tetragonal lead titanium oxide in P4mm, Ir(Ti) defect by r²SCAN (remark: the spin is unsure) -> μ_Ir in the PAW sphere at defect charge state q = 0 0.58 μB